* reaction AlH2(Cp)* → AlH2* + (Cp)* on Al-terminated NiAl(100): r2SCAN+rVV10//rev-vdW-DF2 (remark: the same calculation in rev-vdW-DF2 missed its lab check; an adsorbate's ring lies on the surface, and has nearly left its metal; the barrier may be far too high, as the top wasn't joined to the reactant; no saddle, as the path falls straight to the products) energy of the proposed path's top above the adsorbed reactant 0.48 eV
* monoclinic ZrO2 (P2_1/c, monoclinic), Nb-C pair (Nb_Zr–C_O), charge 0, spin 1/2, on the O site with 4 Zr at a mean 2.21 Å, about C1 symmetry, nucleus: C with 1 Nb at 2.01 Å and 3 Zr at 2.27 to 2.38 Å, part of the defect and with the most spin: HSE06 (remark: this charge is never the stable one) principal ¹³C hyperfine value (smallest in size) -22.9 MHz, principal ¹³C hyperfine value (middle in size) -26.4 MHz, principal ¹³C hyperfine value (largest in size) 145 MHz, core-polarization part of the isotropic ¹³C hyperfine coupling -68.7 MHz